short-circuited metal-ferroelectric-metal stack of orthorhombic Pca2_1 HfO2(001) with VO2-terminated SrVO3(001) on both sides, film thickness 8 cation planes, cubic perovskite SrVO3 matched to the film, single-domain model with abrupt interfaces, polarization counted from cubic fluorite; PBEsol on r²SCAN+rVV10 geometries (remark: the same calculation in HSE06 missed its lab check; the electrode is strained by up to 7.2%; an electrode reconstructed; sensitive to spin); electron barrier (interface that the polarization points away from): 2.09 eV; electron barrier (interface that the polarization points toward): 2.91 eV; hole barrier (interface that the polarization points away from): 2.33 eV; hole barrier (interface that the polarization points toward): 1.51 eV
amorphous mixed oxide of indium, gallium and zinc in the atomic proportions 1:2:1, Ga atom (bonded to 5 O; 2.79 Å from the defect) at interstitial H (charge -1; as a hydroxyl; nearest metals Ga at 2.5 Å, Ga at 2.5 Å, Ga at 2.8 Å, In at 2.8 Å and In at 3.0 Å); LAK on r²SCAN geometries (remark: such values missed their lab check; a learned potential made the glass; it may ionize in a larger cell; metals trap two of the electrons, and in HSE06 such forms are almost never as stable as charge +1; includes a lasting rearrangement of the glass; the sign means little, as η is near 1); quadrupole coupling C_Q of ⁷¹Ga: -37.1 MHz
Rh(PF3) adsorbed on Rh(100); optB88-vdW//rev-vdW-DF2 (remark: the same calculation in rev-vdW-DF2 missed its lab check; a ligand is bound by another atom than usual); formation energy (against Rh(s), HF(g), PH3(g) and H2(g)): -2.47 eV
ScF3(100) (5-fold-coordinated site), ligand transfer F* + GaCl3 → Cl* + GaFCl2, which hands Cl to a top Sc atom (originally bonded to 5 F), A = 1.62 nm² per surface cell; r²SCAN+rVV10; length of the new Cl-Sc bond in the product: 2.66 Å
cubic Y2O3 (#206), zirconium–fluorine defect pair (ZrY–FO), charge -1, spin 1/2, on the Y site with 6 O at a mean 2.28 Å, about C1 symmetry, nucleus: O with 4 Y at 2.23 to 2.28 Å, 4.06 Å from the atom with the most spin; DD-PBE0 on HSE06 geometries; isotropic ¹⁷O hyperfine coupling a: -14.6 MHz; axial ¹⁷O hyperfine coupling b (A∥ = a + 2b): -3.39 MHz; quadrupole coupling eQVzz/h of ¹⁷O: -0.83 MHz; net spin on the atom (in its Voronoi cell): 0.062 electrons
VSi2 (P6222), C trapped at a vacancy of Si, C next to 5 Si and 5 V; r2SCAN; vibrational energy ħω of C in the fixed host (lowest of three modes): 21 meV; vibrational energy ħω of C in the fixed host (middle of three modes): 28 meV; vibrational energy ħω of C in the fixed host (highest of three modes): 33 meV
Ge_i in amorphous Ta50C25N25, inserted into the largest voids, then relaxed, average over sites; PBEsol on r²SCAN geometries (remark: not checked against measurements; a learned potential made the glass; the glass settled further at some sites); solution energy (against bulk Ge): 0.68 eV
polar orthorhombic (Pca21) Hf0.5Zr0.5O2 with Ga on 12.5% of the cation sites and compensating vacancies on 3.12% of the O sites, clamped to the polar phase's (111) plane at 0% biaxial strain, in its own lowest orientation, one quasi-random Hf14Zr14Ga4O62 cell; r²SCAN+rVV10; effective coordination number of O: 3.2; mean bond length of O: 2.102 Å
Ga–P bond cleavage in Ga(OH)2(H2O)-PH2 (a cluster model of GaP) by H3PO4 in aqueous solution, no additional explicit H2O molecules, 1 mol/L etchant, path in which the incoming group first binds to the metal; r²SCAN-D4/SMD//B3LYP-D4 (remark: this method missed its lab check; the change with temperature is unreliable; the metal has fewer neighbors than in many solids, so may react far more easily than its film; the metal may hold too few waters; ωB97M-V's barriers on metals are below measured ones); log10 of the Eyring rate per bond in s⁻¹ (80 °C, 1 mol/L of etchant): 6.3; log10 of the Eyring rate per bond in s⁻¹ (160 °C, 1 mol/L of etchant): 7.5
reaction MoCp(CO)2(NO)* → Mo(CO)2(NO)* + (Cp)* on Mo(110) precovered with 4.6 NH per nm², lateral cell area: 1.75 nm²; harmonic transition-state theory on rev-vdW-DF2 (remark: this method missed its lab check on clean surfaces' barriers; the barrier may be far too high, as the path may not begin at the reactant's lowest pose; DFT didn't follow the whole path; may be too fast, as any rise to the separated fragments isn't counted); log10 of the reaction probability per collision from the gas (300 °C, if the layer doesn't block it): 0.0
amorphous phase of Hf2Si2O5N2, one N2 molecule, site of lowest insertion energy in one supercell, nearest atom of the unperturbed glass 3.06 Å from its center, tightest contact N–Hf 2.63 Å; rev-vdW-DF2 on r²SCAN+rVV10 geometries (remark: not checked against measurements; a learned potential made the glass); solution energy (from the free gas, negative if bound): -0.48 eV
O vacancy near an interface of the ZrO2/SiO2/Si(001) stack, 0.1 Å into the a-SiO2 layer from interface 3, its second interface with ZrO2, bonded to 3 Zr; TASK (remark: one site in one model; the same calculation in HSE06 missed its lab check); transition level above valence band of Si (+1/0): 0.35 eV